r2SCAN+U+rVV10 run on V2OF7 [No. 8] finished: crystallographic density D_x = 2.95 g/cm^3
r2SCAN+U shifted to the HSE06 gap run on MnO(PO4) [No. 15] finished: computed absorption onset relative to the band gap = 0.07 eV, photon energy at which the direct absorption coefficient reaches 10 μm⁻¹ = 3.45 eV, optical absorption coefficient for vertical transitions at a wavelength of 589 nm = 0.00 per μm, maximum theoretical PV efficiency for a 0.5-micrometer-thick absorber (direct absorption only) = 16.1 %
DFT-r2SCAN run on Ba4Pt2Au5 [No. 10] finished: worst-axis ρ_0λ = 53.8 ×10⁻¹⁶ Ω m²
DFT-r2SCAN run on Y3NiGa5 [No. 189] finished: closest Ni–Ga contact distance = 2.65 angstrom, closest Ga–Ga contact distance = 2.70 angstrom, closest Y–Ni contact distance = 2.77 angstrom
DFT-r2SCAN run on Ta2RuPdSn2 [No. 122] finished: EFG tensor eigenvalue V_zz for Ta = -9.25 ×10²¹ V/m², EFG asymmetry parameter η at the Ta site = 0.82, magnitude of e²qQ/h at the Ta site = 709 MHz, frequency of the uppermost Ta NQR line = 141 MHz, EFG tensor eigenvalue V_zz for Ru = 1.15 ×10²¹ V/m², EFG asymmetry parameter η at the Ru site = 0.00
DFT-r2SCAN run on zinc metagermanate [No. 15] finished: Zn 3d orbital occupancy per atom = 9.9, mean energy of the filled zinc 3d states measured from the valence band edge = -3.99 eV, Ge 4s orbital occupancy per atom = 0.5, mean energy of the filled germanium 4s states measured from the valence band edge = -7.71 eV, Ge 4p orbital occupancy per atom = 1.0, mean energy of the filled germanium 4p states measured from the valence band edge = -4.56 eV
DFT-r2SCAN run on Li2SrP2O7 [No. 155] finished: EFG tensor eigenvalue V_zz for Li = 0.36 ×10²¹ V/m², EFG asymmetry parameter η at the Li site = 0.00, magnitude of e²qQ/h at the Li site = 0.352 MHz, frequency of the uppermost Li NQR line = 0.176 MHz, EFG tensor eigenvalue V_zz for Sr = -4.95 ×10²¹ V/m², EFG asymmetry parameter η at the Sr site = 0.00
DFT-r2SCAN run on CuIrF6 [P-1] finished: K/G = 1.73, longitudinal sound velocity = 3.38 km s⁻¹, sound velocity v_T (shear mode) = 1.93 km s⁻¹, Debye sound velocity v_D = 2.15 km s⁻¹, Debye temperature (Θ_D) = 278 K, minimum lattice thermal conductivity = 0.76 W/m-K